Calculated properties

| formula | symmetry | theory | result |
|---|---|---|---|
| NaGdW2O8 | I-4 | DFT-r2SCAN | sizes of spin moments (with spin-orbit coupling, Gd) 6.87 μB; net spin moment (with spin-orbit coupling) 6.97 μB per formula unit |
| Ba8In2Ge | C2/m | DFT-r2SCAN | electrons per atom (filled shells, Ba 5p) 6.0; band centre from the Fermi level (filled shells, Ba 5p) -14.53 eV; electrons per atom (filled shells, In 5s) 1.7; band centre from the Fermi level (filled shells, In 5s) -4.86 eV; electrons per atom (filled shells, In 5p) 3.7; band centre from the Fermi level (filled shells, In 5p) -0.79 eV |